Computed values

r²SCAN gives AlCu10In (No. 189) (m/n superlattice, m = 1, n = 1) a near-Fermi-level density of states (DOS, window half-width ≈ 0.4 eV) of 0.270 states/eV per atom.
GGA-PBEsol predicts that TaVPd (P4mm) (1 + 1 superlattice) has a power reflection coefficient at 589 nm of 58.75 %, an imaginary part of the refractive index at 589 nm of 3.704, a real part of the complex refractive index at 193 nm of 1.186 and an imaginary part of the refractive index at 193 nm of 2.570.